Calculated properties

According to a fit to the RPA's screening (on r²SCAN's bands), ZnAlSbTe [R3m, No. 160] has an inverse range of the screening of 1.15 Å⁻¹.
At the a fit to the RPA's screening (on r²SCAN's bands) level, beta-gallium oxide hydroxide [Pmn2₁, No. 31] shows an inverse range of the screening of 1.50 Å⁻¹.
At the a fit to the RPA's screening (on r²SCAN's bands) level, MgHgSn₂P₄ [I4̄, No. 82] shows an inverse range of the screening of 1.18 Å⁻¹.
At the a fit to the RPA's screening (on r²SCAN's bands) level, RbScTe₂ [R3̄m, No. 166] shows an inverse range of the screening of 1.16 Å⁻¹.
At the a fit to the RPA's screening (on r²SCAN's bands) level, SiSeS [P21/c] shows an inverse range of the screening of 1.19 Å⁻¹.
At the a fit to the RPA's screening (on r²SCAN's bands) level, Y₂Zr₈O₁₉ [P4̄m2, No. 115] shows an inverse range of the screening of 1.46 Å⁻¹.
At the a fit to the RPA's screening (on r²SCAN's bands) level, LiBeAs [P4/nmm] shows an inverse range of the screening of 1.21 Å⁻¹.
At the a fit to the RPA's screening (on r²SCAN's bands) level, wurtzite BP [P63mc] shows an inverse range of the screening of 1.41 Å⁻¹.
According to a fit to the RPA's screening (on r²SCAN's bands), SbSiTe₃ [R3̄, No. 148] has an inverse range of the screening of 1.15 Å⁻¹.
At the a fit to the RPA's screening (on r²SCAN's bands) level, CdAlSbTe [R3m] shows an inverse range of the screening of 1.12 Å⁻¹.
At the a fit to the RPA's screening (on r²SCAN's bands) level, orthorhombic MgSiN2 [Pna21] shows an inverse range of the screening of 1.40 Å⁻¹.
According to a fit to the RPA's screening (on r²SCAN's bands), AgCd₂AlTe₄ [I4̄2m, No. 121] has an inverse range of the screening of 1.14 Å⁻¹.
According to a fit to the RPA's screening (on r²SCAN's bands), Ba₂ZnTeO₆ [Fm3̄m, No. 225] has an inverse range of the screening of 1.45 Å⁻¹.
According to a fit to the RPA's screening (on r²SCAN's bands), MgAl₂GeN₄ [Pmn2₁, No. 31] has an inverse range of the screening of 1.38 Å⁻¹.
At the a fit to the RPA's screening (on r²SCAN's bands) level, brownmillerite Sr2In2O5 [Ima2] shows an inverse range of the screening of 1.35 Å⁻¹.
According to a fit to the RPA's screening (on r²SCAN's bands), Zn₂GeSiN₄ [P2₁, No. 4] has an inverse range of the screening of 1.43 Å⁻¹.
At the a fit to the RPA's screening (on r²SCAN's bands) level, Tl₂HgSiTe₄ [I4̄2m, No. 121] shows an inverse range of the screening of 1.17 Å⁻¹.
At the a fit to the RPA's screening (on r²SCAN's bands) level, Ruddlesden-Popper dibarium stannate [I4/mmm, No. 139] shows an inverse range of the screening of 1.39 Å⁻¹.
At the a fit to the RPA's screening (on r²SCAN's bands) level, Ba3Sr2Cl10 [R-3m] shows an inverse range of the screening of 1.27 Å⁻¹.
According to a fit to the RPA's screening (on r²SCAN's bands), thortveitite-type scandium digermanate has an inverse range of the screening of 1.41 Å⁻¹.
According to a fit to the RPA's screening (on r²SCAN's bands), Cd₂GeSiP₄ [I4̄, No. 82] has an inverse range of the screening of 1.23 Å⁻¹.
At the a fit to the RPA's screening (on r²SCAN's bands) level, Mg2ZnAs2 [P21/m] shows an inverse range of the screening of 1.19 Å⁻¹.